Simulation summary

With GGA-PBEsol, we obtain for neutral interstitial H in wurtzite aluminum nitride [No. 186] (48-atom supercell, Al-rich conditions) an E_form of 2.67 eV.